Simulation summary

gaseous GaH3(NH3) (name: amminetrihydridogallium) was studied in ωB97X-D3(BJ), where its distance between the central Ga atom and a coordinating H atom equals 1.580 Å, its distance between Ga and N equals 2.154 Å, its H–Ga–H angle equals 118 deg and its angle H-Ga-N equals 98 deg.